Simulation summary

Calculations on In3Al3N2As4 [P3m1] with HISS yield a density of states within about 0.4 eV of the Fermi level of 0.036 states/eV per atom.
With DFT-HSE06, we obtain for Cl substituting for Se (site 2 of 2) in Sc4Se3S [Cmmm] (1 in 12) a density of states within about 0.4 eV of the Fermi level of 0.388 states/eV per atom.
Calculations on a Cr$_{V}$ center (site 2 of 4) in CaV$_4$O$_{10}$ [No. 6] (substitution level 1/8) with DFT-PBEsol (remark: doubtful: the cell isn't fully relaxed) yield a density of states within about 0.4 eV of the Fermi level of 0.267 states/eV per atom, a spin polarisation near the Fermi level of -19.77 %, a net spin moment of the cell of 0.148 μB and a largest spin moment on one atom of 0.537 μB.
Calculations on a Pt$_{Pd}$ center in α-TiPd (substitution level 1/16) with DFT-PBEsol yield a density of states within about 0.4 eV of the Fermi level of 1.161 states/eV per atom.
With DFT-r2SCAN, we obtain for a Zr$_{Ti}$ center in Ti$_2$Mo$_2$Ru [No. 139] (substitution level 1/10) a density of states within about 0.4 eV of the Fermi level of 0.520 states/eV per atom.
Calculations on a Sn$_{Mg}$ center in Mg$_2$Sc$_2$Ir$_4$B [No. 139] (substitution level 1/8) with GAM yield a density of states within about 0.4 eV of the Fermi level of 0.316 states/eV per atom.
Calculations on Mg$_2$ZnHgF$_4$ [No. 10] with DFT-r2SCAN yield a density of states within about 0.4 eV of the Fermi level of 0.112 states/eV per atom and an energy of mixing from MgHgF2 and MgZnF2 in the R-3m structure of 0.487 meV/atom.
Calculations on a Ta$_{Zr}$ center (next to 4 Mo and 9 Zr) in Zr$_5$Mo [No. 123] (substitution level 1/20) with DFT (LDA) yield a density of states within about 0.4 eV of the Fermi level of 1.479 states/eV per atom.
With DFT-HSE06, we obtain for Ge substituting for Si (site 1 of 3) in NbTi5Si6 [Immm] (1 in 12) a density of states within about 0.4 eV of the Fermi level of 0.415 states/eV per atom.
Calculations on a Vac$_{Ga}^{0}$ center in CuGa$_4$AlO$_8$ [No. 216] (28 atoms/cell) with HSEsol (remark: doubtful: a missing or small moment may come from starting with too little spin, or none) yield a density of states within about 0.4 eV of the Fermi level of 0.126 states/eV per atom.
Calculations on BaCa7Pb16 [Pm] with DFT-HSE06 yield a density of states within about 0.4 eV of the Fermi level of 0.374 states/eV per atom.
Calculations on a neutral Te vacancy (site 2 of 10) in Ta4WTe10 [Cm] (45-atom cell) with rVV10 yield a density of states within about 0.4 eV of the Fermi level of 0.570 states/eV per atom.
Calculations on Nb$_2$Mo$_3$S$_7$Se$_3$ [No. 8] with SOGGA yield a density of states within about 0.4 eV of the Fermi level of 0.277 states/eV per atom.
With r2SCAN+rVV10, we obtain for MnFe$_3$Ni$_8$ [No. 22] a density of states within about 0.4 eV of the Fermi level of 0.680 states/eV per atom, a spin polarisation near the Fermi level of -57.23 % and a largest spin moment on one atom of 3.558 μB.
With DFT-HSE06, we obtain for a Sn$_{Au}^{0}$ center in TiAu$_2$Sn [No. 123] (32 atoms/cell) a density of states within about 0.4 eV of the Fermi level of 0.487 states/eV per atom.
Calculations on a Vac$_{Cu}^{0}$ center (site 4 of 4) in Pt$_2$NiCu$_5$ [No. 47] (32 atoms/cell) with r2SCAN+SOC yield a density of states within about 0.4 eV of the Fermi level of 0.842 states/eV per atom.
With DFT-HSE06, we obtain for a neutral Mo vacancy (site 3 of 4) in TaW5Mo3 [P-1] (36-atom cell) a density of states within about 0.4 eV of the Fermi level of 0.397 states/eV per atom.
Calculations on Ni$_6$In$_2$SnSb [No. 25] with OFR2 yield a density of states within about 0.4 eV of the Fermi level of 0.620 states/eV per atom.
With DFT-r2SCAN, we obtain for Ir$_2$CuZn$_5$ [No. 139] (remark: doubtful) a density of states within about 0.4 eV of the Fermi level of 0.325 states/eV per atom.
Calculations on a neutral Zr vacancy in ZrCu4Zn [F-43m] (24-atom cell) with r2SCAN-L yield a density of states within about 0.4 eV of the Fermi level of 0.487 states/eV per atom.
With v2-sregTM, we obtain for CaAg4P2 [P42/mnm] a density of states within about 0.4 eV of the Fermi level of 0.151 states/eV per atom.
Calculations on an Ag$_{Rh}$ center (next to 4 Ir and 8 Rh) in IrRh$_6$Zn [No. 123] (substitution level 1/24) with HSE12s yield a density of states within about 0.4 eV of the Fermi level of 0.610 states/eV per atom.
Calculations on LaY$_2$Fe$_4$Ni$_5$ [No. 5] with DFT-r2SCAN yield a density of states within about 0.4 eV of the Fermi level of 0.794 states/eV per atom, a spin polarisation near the Fermi level of -47.99 %, a largest spin moment on one atom of 2.760 μB and an energy of mixing from LaY2Ni9 and LaY2Fe9 in the R-3m structure of 9.957 meV/atom.
Calculations on a Cu$_{Au}^{0}$ center in Pt$_2$AuCu$_9$ [No. 123] (48 atoms/cell) with DFT-HSE06 yield a density of states within about 0.4 eV of the Fermi level of 0.201 states/eV per atom.
With r2SCAN+D3(BJ)-ATM, we obtain for a Sn$_{Pd}^{0}$ center in Pd$_2$CuSn [No. 123] (32 atoms/cell) a density of states within about 0.4 eV of the Fermi level of 0.411 states/eV per atom.
Calculations on an In$_{Sn}$ center in Mg$_2$CoSn [No. 194] (substitution level 1/8) with DFT-r2SCAN yield a density of states within about 0.4 eV of the Fermi level of 0.663 states/eV per atom.
Calculations on Hf3Rh4In [R-3m] with rev-vdW-DF2 yield a density of states within about 0.4 eV of the Fermi level of 0.710 states/eV per atom.
With DFT-HSE06, we obtain for Ba$_5$Sr$_4$ [No. 139] a density of states within about 0.4 eV of the Fermi level of 1.240 states/eV per atom.
With HSE06+D3(BJ), we obtain for Ta2Se [P4/nmm] a density of states within about 0.4 eV of the Fermi level of 0.385 states/eV per atom.
Calculations on FeRu$_2$Co$_5$Ni$_2$ [No. 8] with DFT-r2SCAN yield a density of states within about 0.4 eV of the Fermi level of 0.950 states/eV per atom, a spin polarisation near the Fermi level of -34.44 % and a largest spin moment on one atom of 2.670 μB.
With optPBE-vdW, we obtain for a Va$_{Y}^{0}$ center in YV$_2$Al$_4$ [No. 139] (28 atoms/cell) a density of states within about 0.4 eV of the Fermi level of 0.775 states/eV per atom.
With DFT-PBEsol, we obtain for a Li$_{Cu}$ center in AuCu I (substitution level 1/16) a density of states within about 0.4 eV of the Fermi level of 0.292 states/eV per atom.